With r²SCAN+rVV10, we obtain for initially clean Mo(110) after adsorption of 10.7 H atoms per nm² (0.84 nm² surface cell) (remark: from a provisional projection) a mean ICOHP in the starting surface of the molybdenum–molybdenum back bonds that remain intact, surface Mo subsequently bonded to 2 added H of -2.27 eV and a mean ICOHP of the intact Mo–Mo back bonds after modification, for surface Mo bonded to 2 added H of -2.10 eV.